Computed values

r²SCAN+rVV10 predicts that As6PdRu (space group Pn-3, cubic) has a theoretical density of 7.05 g/cc, an E_hull (compound itself excluded from the hull) of -24 meV/atom, a cohesive energy of 4.02 eV/atom and a density of states at the Fermi energy of 0.02 per eV per atom.

r²SCAN predicts that Cu16Ta3Nb12WO48 (space group C2) has a theoretical density of 5.48 g/cc, an E_hull (compound itself excluded from the hull) of 51 meV/atom and a cohesive energy of 5.98 eV/atom.

r²SCAN gives CdHg8PbRb4S16Tl2 (space group F222, orthorhombic) a theoretical density of 5.61 g/cc, an E_hull (compound itself excluded from the hull) of 29 meV/atom and a cohesive energy of 2.48 eV/atom.

r²SCAN+rVV10 gives RhSSb (space group Pca2_1, orthorhombic) a theoretical density of 7.70 g/cc, an E_hull (compound itself excluded from the hull) of 5 meV/atom and a cohesive energy of 4.59 eV/atom. In the lab, RhSSb (pyrite type, P213) shows a density of 7.79 g/cm³ (298 K, ordered, X-ray density).

r²SCAN predicts that thortveitite-type Ca2As2O7 (space group C2/m) has a theoretical density of 3.59 g/cc, an E_hull (compound itself excluded from the hull) of 9 meV/atom and a cohesive energy of 4.98 eV/atom.

r²SCAN gives Os3Th4 (space group I-43d, cubic) a theoretical density of 14.37 g/cc, an E_hull (compound itself excluded from the hull) of 52 meV/atom, a cohesive energy of 7.18 eV/atom and a density of states at the Fermi energy of 0.21 per eV per atom.

r²SCAN+rVV10 predicts that ordered Ga0.375Al0.625Sb (space group P-4, tetragonal) has a theoretical density of 4.73 g/cc, an E_hull (compound itself excluded from the hull) of 3 meV/atom and a cohesive energy of 3.36 eV/atom.

r²SCAN predicts that CaGeIn3N5 (space group C222_1, orthorhombic) has a theoretical density of 5.92 g/cc, an E_hull (compound itself excluded from the hull) of 53 meV/atom and a cohesive energy of 4.04 eV/atom.

r²SCAN predicts that Au3Na2Pt (space group R-3m, rhombohedral) has a theoretical density of 11.79 g/cc, an E_hull (compound itself excluded from the hull) of 11 meV/atom, a cohesive energy of 3.40 eV/atom and a density of states at the Fermi energy of 0.25 per eV per atom.

HSEsol gives Mg3O12S2Se (space group I4_1/amd, tetragonal) a theoretical density of 3.62 g/cc and an E_hull (compound itself excluded from the hull) of 83 meV/atom.

r²SCAN gives B8Ba23HgO24Sb8 (space group P3m1, trigonal) a theoretical density of 5.04 g/cc, an E_hull (compound itself excluded from the hull) of 42 meV/atom and a cohesive energy of 5.36 eV/atom.

r²SCAN predicts that Ca3V2O8 (space group R-3c) has a theoretical density of 3.37 g/cc and a cohesive energy of 6.04 eV/atom. Experimentally, Ca3V2O8 (II, trigonal, R3c) has a density of 3.172 g/cm³.